We ran PET-OMat-S (machine-learned potential) on Zr2Co2BiSb [P-4m2] (1 + 1 superlattice) and found that its bulk elastic modulus is 116 GPa.
When In4AlGaAs4Sb2 [#1] is calculated with PET-OMAD-S (machine-learned potential), the bulk elastic modulus is 52 GPa.
When ZrPd2Cd [Fm-3m] is calculated with PET-OMAD-S (machine-learned potential), the bulk elastic modulus is 145 GPa.
When Ta3NbHf2C6 [P3m1] is calculated with PBEsol, the bulk elastic modulus is 308 GPa.